Within GGA-PBEsol, rutile TiO2 with 2 Ti replaced by La and 2 O by Cl in a supercell of 8 formula units (lowest-energy arrangement identified, zero stress, space group P1, ideal rutile cell setting with a ≤ b) (remark: not checked against measurements; the rutile cell is probably only metastable; the rutile cell is partly reconstructed) is found to have a lattice constant a of 5.201 Å, a lattice constant b of 5.217 Å, a lattice constant c of 3.165 Å, a volume per formula unit of 41.33 Å³ and a largest deviation of a cell angle from 90° of 15.0 degrees.